compound & space group & theory & remark & mixing enthalpy with respect to P4/mmm Co2ZnGe and P4/mmm Co2LiGe [meV per atom] \\
\hline
Co4LiZnGe2 & P4/mmm & DFT-HSE06 & doubtful: it includes the strain energy of another functional's geometry & -56.53 \\